First-principles data

Si, carbon-arsenic pair (C_i–As_Si), charge 0, spin 1/2, about Cs symmetry, nucleus: Si with 4 Si at 2.35 to 2.36 Å, 5.38 Å from the atom with the most spin, mean of 2 alike by r2SCAN on HSE06 geometries (remark: sensitive to the k-mesh) => net spin on the atom (in its Voronoi cell) 0.011 electrons